Formula & Symmetry & Functional & Result \\
\hline
cubic NbIrCuAl & F-43m, No. 216 & optB88-vdW & elastic stiffness constant C$_{44}$ 75.06 GPa; Poisson's ratio (Voigt–Reuss–Hill average) 0.433 \\
hexagonal Ca$_3$PtAl$_3$Sn$_2$ & P-62m, No. 189 & PET-OMAD-S (machine-learned potential) & elastic stiffness constant C$_{44}$ 56.52 GPa; Poisson's ratio (Voigt–Reuss–Hill average) 0.226; longitudinal wave velocity of the polycrystalline aggregate 4.722 km/s; shear sound speed (polycrystalline) 2.810 km/s; Debye temperature Θ$_D$ from the average sound velocity 330.8 K \\
rhombohedral CsCl$_3$ & R-3m, No. 166 & MACE-MPA-0 (machine-learned potential) & elastic stiffness constant C$_{44}$ 5.54 GPa; Poisson's ratio (Voigt–Reuss–Hill average) 0.274; longitudinal wave velocity of the polycrystalline aggregate 2.638 km/s; shear sound speed (polycrystalline) 1.472 km/s; Debye temperature Θ$_D$ from the average sound velocity 148.9 K \\
rhombohedral ordered Cd$_{0.2}$Hg$_{0.4}$Zn$_{0.4}$S & R3m, No. 160 & PET-MAD-S 1.6 (machine-learned potential) & elastic stiffness constant C$_{44}$ 16.41 GPa; Poisson's ratio (Voigt–Reuss–Hill average) 0.363; longitudinal wave velocity of the polycrystalline aggregate 3.890 km/s; shear sound speed (polycrystalline) 1.806 km/s; Debye temperature Θ$_D$ from the average sound velocity 212.3 K \\
tetragonal NaInS$_2$ & I-42d, No. 122 & PET-OMAD-S (machine-learned potential) & elastic stiffness constant C$_{44}$ 14.39 GPa; Poisson's ratio (Voigt–Reuss–Hill average) 0.373; longitudinal wave velocity of the polycrystalline aggregate 3.426 km/s; shear sound speed (polycrystalline) 1.540 km/s; Debye temperature Θ$_D$ from the average sound velocity 173.8 K \\
rhombohedral ordered Hg$_{0.75}$Cd$_{0.25}$Se$_{0.5}$Te$_{0.5}$ & R3m, No. 160 & Stillinger-Weber (force field) & elastic stiffness constant C$_{44}$ 16.38 GPa; Poisson's ratio (Voigt–Reuss–Hill average) 0.328; longitudinal wave velocity of the polycrystalline aggregate 3.050 km/s; shear sound speed (polycrystalline) 1.542 km/s; Debye temperature Θ$_D$ from the average sound velocity 164.3 K \\
cubic TiMo$_2$Cu & F-43m, No. 216 & DFT-PBEsol & elastic stiffness constant C$_{44}$ 66.63 GPa; direction-averaged Drude plasma frequency 4.709 eV; directionally averaged resistivity–mean free path product 7.089 10⁻¹⁶ Ω m²; Poisson's ratio (Voigt–Reuss–Hill average) 0.410; longitudinal wave velocity of the polycrystalline aggregate 5.465 km/s; shear sound speed (polycrystalline) 2.136 km/s \\
cubic InNiSb & F-43m, No. 216 & DFT-PBEsol & elastic stiffness constant C$_{44}$ 32.60 GPa; direction-averaged Drude plasma frequency 5.277 eV; directionally averaged resistivity–mean free path product 13.83 10⁻¹⁶ Ω m²; Poisson's ratio (Voigt–Reuss–Hill average) 0.328; longitudinal wave velocity of the polycrystalline aggregate 4.199 km/s; shear sound speed (polycrystalline) 2.126 km/s \\
tetragonal YIrNiP$_2$ & I-4m2, No. 119 & MACE-MPA-0 (machine-learned potential) & elastic stiffness constant C$_{44}$ 45.82 GPa; Poisson's ratio (Voigt–Reuss–Hill average) 0.359; longitudinal wave velocity of the polycrystalline aggregate 4.693 km/s; shear sound speed (polycrystalline) 2.198 km/s; Debye temperature Θ$_D$ from the average sound velocity 297.8 K \\
tetragonal CuHfN$_2$ & I4$_1$/amd, No. 141 & PET-OMat-S (machine-learned potential) & elastic stiffness constant C$_{44}$ 63.60 GPa; Poisson's ratio (Voigt–Reuss–Hill average) 0.311; longitudinal wave velocity of the polycrystalline aggregate 5.375 km/s; shear sound speed (polycrystalline) 2.816 km/s; Debye temperature Θ$_D$ from the average sound velocity 414.6 K \\
ScIn3AlN5 & R3m & SevenNet-l3i5 (machine-learned potential) & elastic stiffness constant C$_{44}$ 40.39 GPa; Poisson's ratio (Voigt–Reuss–Hill average) 0.334; longitudinal wave velocity of the polycrystalline aggregate 6.095 km/s; shear sound speed (polycrystalline) 3.042 km/s; Debye temperature Θ$_D$ from the average sound velocity 414.7 K \\
Mg4GaNbO8 & F-43m & DFT-PBEsol & elastic stiffness constant C$_{44}$ 92.67 GPa; Poisson's ratio (Voigt–Reuss–Hill average) 0.285; longitudinal wave velocity of the polycrystalline aggregate 7.712 km/s; shear sound speed (polycrystalline) 4.229 km/s; Debye temperature Θ$_D$ from the average sound velocity 637.6 K \\